Compound  Symmetry  System  Method  Remark  Result
one rhodium atom adsorbed on a 1T-phase ZrS2 monolayer  -  -  rev-vdW-DF2  the same calculation in r2SCAN+rVV10 missed its lab check on barriers  hopping diffusion barrier in the easiest direction 0.949 eV
tetragonal diplatinum silicide (Pt2Si)  No. 139  isolated 1.43 nm thick (112) slab, 7-atomic-layer-thick film  PBEsol on rescaled r2SCAN geometries  -  density of states at the Fermi level 0.318 states/(eV atom)
the aqueous cleavage of the Ti-N bond of Ti(OOH)(OH)2-NHTi(OH)3 (a cluster model of titanium nitride in peroxide) by H3PO4  -  3 further explicit waters, etchant at 1 mol/L, a path on which the metal first binds the new group  LC-ωPBE-D3(BJ)/SMD//B3LYP-D4  this method missed its lab check; includes the metal's uptake of water; the metal may hold too few waters; forms with a further bridge, which can be much lower, were left out  Gibbs energy of the reactant complex relative to the separated reactants (25 °C) -43.3 kJ/mol; Gibbs energy of the first transition state relative to the separated reactants (Ti-O forms, 25 °C) -16.8 kJ/mol; Gibbs energy of the intermediate relative to the separated reactants (with the bond whole and a new group other than water on the metal, 25 °C) -51.8 kJ/mol; Gibbs energy of the second transition state relative to the separated reactants (Ti-N breaks and H transfer, 25 °C) -12.7 kJ/mol; Gibbs energy of the product complex relative to the separated reactants (25 °C) -128.1 kJ/mol
zircon-type ZrSiO4  -  oxygen divacancy (V_O–V_O), charge -3, spin 1/2, about C1 symmetry, nucleus: O with 1 Si at 1.62 Å and 2 Zr at 2.11 to 2.28 Å, 2.28 Å from the atom with the most spin  PBEsol on HSE06 geometries  -  isotropic ¹⁷O hyperfine coupling a -4.23 MHz; axial ¹⁷O hyperfine coupling b (A∥ = a + 2b) -3.66 MHz; quadrupole coupling eQVzz/h of ¹⁷O -2.77 MHz; net spin on the atom (in its Voronoi cell) 0.040 electrons
cubic nickel disilicide (NiSi2)  No. 225  vacancy-mediated migration of Fe, substitutional on the Ni site, paired with V_Ni  PBEsol on r2SCAN geometries  the same calculation in r2SCAN missed its lab check  activation energy of diffusion at a fixed vacancy concentration 4.49 eV
reaction Ru(EtCp)2* + H* → Ru(EtCp)* + EtCpH* on Al-terminated RuAl(100) precovered with 13.6 H per nm²  -  1.61 nm² cell, EtCpH: 1-ethylcyclopentadiene  RPBE//rev-vdW-DF2  only an estimate, as no saddle converged; it binds differently on the clean surface; the clean surface's cell may differ in width; the clean surface's value is doubtful  energy of the transition state less that on the clean surface, both relative to the gas -1.10 eV
the gas-phase dissociation Co(CO)(NO)(thf)⁺ → Co(CO)(NO) + THF⁺  -  thf: tetrahydrofuran  ωB97M-V//ωB97X-D3(BJ)  not checked against measurements; spin-contaminated  dissociation energy at 0 K 3.94 eV
nitrogen-doped polar orthorhombic Hf0.5Zr0.5O2 (space group Pca2_1), N on 3.12% of anion sites, compensating V_O on 1.56% of O sites  -  (111) film, +2% biaxial strain, Hf16Zr16O61N2 SQS cell, single domain, axis 1 = long axis, axis 3 ∥ P (fluorite reference)  LDA  not checked against measurements  piezoelectric constant e33 -1.16 C/m²; piezoelectric constant e31 -1.53 C/m²; piezoelectric constant e32 -1.47 C/m²; piezoelectric constant e15 -0.24 C/m²; piezoelectric constant e24 0.71 C/m²
Ca-doped antipolar orthorhombic Pbca Hf0.25Zr0.75O2 with 3.12% Ca on the cation sites and 1.56% charge-compensating O vacancies on the O sites  -  stress-free, Zr24Hf7CaO63 SQS supercell, one configuration  PBEsol  not checked against measurements  shortest edge of the pseudocubic cell 5.019 Å; middle edge of the pseudocubic cell 5.087 Å; longest edge of the pseudocubic cell 5.246 Å
Nd-doped antipolar orthorhombic Pbca HfO2 with 6.25% Nd on the cation sites and 1.56% charge-compensating O vacancies on the O sites  -  film constrained in plane to the (001) net of the polar phase, biaxially strained by -2%, own lowest-energy orientation, alloy modeled by one Hf30Nd2O63 SQS  r²SCAN  not checked against measurements  energy relative to the polar Pca21 film -37.2 meV per formula unit
OH on S's site in free-standing monolayer WSSe (Janus 2H)  -  -  HSE06  such sites, shapes and spins missed their lab check  net spin moment (charge +1) 0.0 μB; net spin moment (charge 0) 1 μB; net spin moment (charge -1) 0.0 μB
surface-hydroxylated (0001) α-Al2O3 (areal density of bridging OH = 15.3 nm⁻²)  -  surface O atom (bonded to 2 Al, and to Ru of the adsorbate; accepting an H bond from O; 0.1 Å below the adsorbate-free surface's top heavy atom) beside the adsorbed product of the step O-H* + RuCp2 → O-Ru(C5H5)* + CpH, adsorbate coverage of 0.73 per nm²  PBEsol ΔSCF on r2SCAN+rVV10 geometries  its lab check passed, but had no case like this; the product may have lower forms  core-level O 1s binding-energy shift (relative to the substrate's own line) -0.98 eV